When epsilon-NiIn in #191 ((0001) single crystal, in-plane transport perpendicular to [11$\bar{2}$0], fully diffuse surface scattering (p = 0)) is calculated with r2SCAN + a Boltzmann size-effect model (remark: not checked against measurements; its bulk resistivity comes from a calculation that missed its lab check), the thin-film resistivity at 295 K (5 nm thick) is 71.3 μΩ cm, the thin-film resistivity at 295 K (10 nm thick) is 52.0 μΩ cm and the thin-film resistivity at 295 K (20 nm thick) is 39.4 μΩ cm.
When L12 Al$_3$Lu (no grain boundaries, completely diffuse surface scattering, orientation average) is calculated with r2SCAN + spin-orbit coupling + a Boltzmann size-effect model (remark: not checked against measurements; its bulk resistivity comes from a calculation that missed its lab check), the thin-film resistivity at 295 K (5 nm thick) is 18.8 μΩ cm, the thin-film resistivity at 295 K (10 nm thick) is 13.2 μΩ cm, the thin-film resistivity at 295 K (20 nm thick) is 10.1 μΩ cm and the thin-film resistivity at 295 K (50 nm thick) is 8.15 μΩ cm.
We ran r2SCAN + a Boltzmann size-effect model on lithium copper germanide (LiCu$_2$Ge) in #225 ((001) single crystal, in-plane transport perpendicular to [110], fully diffuse surface scattering (p = 0)) (remark: not checked against measurements; its bulk resistivity comes from a calculation that missed its lab check) and found that its thin-film resistivity at 295 K (5 nm thick) is 17.3 μΩ cm, its thin-film resistivity at 295 K (10 nm thick) is 12.7 μΩ cm and its thin-film resistivity at 295 K (20 nm thick) is 9.92 μΩ cm.
When B2 IrAl in #221 ((110) surface orientation, [001] transport direction, no grain boundaries, purely diffuse surface scattering) is calculated with r2SCAN + a Boltzmann size-effect model (remark: not checked against measurements; its bulk resistivity comes from a calculation that missed its lab check), the thin-film resistivity at 295 K (5 nm thick) is 17.5 μΩ cm, the thin-film resistivity at 295 K (10 nm thick) is 12.0 μΩ cm and the thin-film resistivity at 295 K (20 nm thick) is 8.57 μΩ cm.
When LiPt in P-6m2 (averaged over orientations, single crystal with fully diffuse surfaces) is calculated with r2SCAN + spin-orbit coupling + a Boltzmann size-effect model (remark: not checked against measurements; its bulk resistivity comes from a calculation that missed its lab check), the thin-film resistivity at 295 K (5 nm thick) is 25.1 μΩ cm, the thin-film resistivity at 295 K (10 nm thick) is 16.9 μΩ cm, the thin-film resistivity at 295 K (20 nm thick) is 12.5 μΩ cm and the thin-film resistivity at 295 K (50 nm thick) is 9.55 μΩ cm.
When CaZn2Al2 in I4/mmm ((111) top surface, current in that plane and perpendicular to [1-10], single crystal with fully diffuse surfaces) is calculated with r2SCAN + a Boltzmann size-effect model (remark: not checked against measurements; its bulk resistivity comes from a calculation that missed its lab check), the thin-film resistivity at 295 K (5 nm thick) is 21.5 μΩ cm, the thin-film resistivity at 295 K (10 nm thick) is 16.0 μΩ cm and the thin-film resistivity at 295 K (20 nm thick) is 13.1 μΩ cm.
When calcium nickel phosphide (CaNi$_2$P$_2$) in #139 ((111) surface orientation, [1$\bar{1}$0] transport direction, no grain boundaries, purely diffuse surface scattering) is calculated with r2SCAN + a Boltzmann size-effect model (remark: not checked against measurements; its bulk resistivity comes from a calculation that missed its lab check), the thin-film resistivity at 295 K (5 nm thick) is 31.2 μΩ cm, the thin-film resistivity at 295 K (10 nm thick) is 24.7 μΩ cm and the thin-film resistivity at 295 K (20 nm thick) is 21.2 μΩ cm.
When L12 LaSn3 in Pm-3m (averaged over orientations, single crystal with fully diffuse surfaces) is calculated with RPBE + a Boltzmann size-effect model (remark: not checked against measurements; its bulk resistivity comes from a calculation that missed its lab check; the lattice has imaginary phonons at 295 K in one or more functionals), the thin-film resistivity at 295 K (5 nm thick) is 34.0 μΩ cm, the thin-film resistivity at 295 K (10 nm thick) is 28.9 μΩ cm, the thin-film resistivity at 295 K (20 nm thick) is 26.3 μΩ cm and the thin-film resistivity at 295 K (50 nm thick) is 24.9 μΩ cm.